We ran ωB97M-V/SMD//B3LYP-D4 with no outer waters on [MoO$_{2}$F$_{4}$]³⁻ dissolved in water (distorted octahedral, S = 1/2) and found that its q$_{IAO}$(Mo) is 1.81 e, its IAO charge per coordinated F (avg.) is -0.74 e, its mean IAO charge per oxido ligand is -0.92 e and its Mo atomic spin density is 0.84.